With DFT-r2SCAN, we obtain for TaCo₂Os (P4/mmm, No. 123) a total magnetic moment per atom of 0.0 μ_B/atom.
Calculations on Mg₅Ag (P6₃/mmc, No. 194) with DFT-r2SCAN yield a total magnetic moment per atom of 0.0 μ_B/atom.
Calculations on LaMnSb₂ (P4/nmm, No. 129) with DFT-r2SCAN (remark: the magnetic order is undecided) yield a total magnetic moment per atom of 0.0 μ_B/atom.
Calculations on P₄TeS₄ (P1̄, No. 2) with r²SCAN+D4 yield a total magnetic moment per atom of 0.0 μ_B/atom.
Calculations on LiDy₃Rh₃ (R3̄, No. 148) with DFT-PBE (remark: 4f moments left out) yield a total magnetic moment per atom of 0.0 μ_B/atom.
Calculations on Tl₂TeCl₄ (I4/mmm, No. 139) with DFT-r2SCAN yield a total magnetic moment per atom of 0.0 μ_B/atom.
Calculations on benitoite-type KCaP₃O₉ with DFT-r2SCAN yield a total magnetic moment per atom of 0.0 μ_B/atom.
Calculations on sodium tetrafluoroaluminate (Cmcm, No. 63) with DFT-PBE yield a total magnetic moment per atom of 0.0 μ_B/atom.
With DFT-HSE06, we obtain for Ba2MgH6 (P-3m1) a total magnetic moment per atom of 0.0 μ_B/atom.
Calculations on CuNb₂Se₄ (Pnnm, No. 58) with r²SCAN+rVV10 yield a total magnetic moment per atom of 0.0 μ_B/atom.
With r²SCAN+rVV10, we obtain for NaCaSbTe₃ (Cm, No. 8) a total magnetic moment per atom of 0.0 μ_B/atom.
With DFT-r2SCAN, we obtain for Y₃NiAl₃Si₂ (P6̄2m, No. 189) a total magnetic moment per atom of 0.0 μ_B/atom.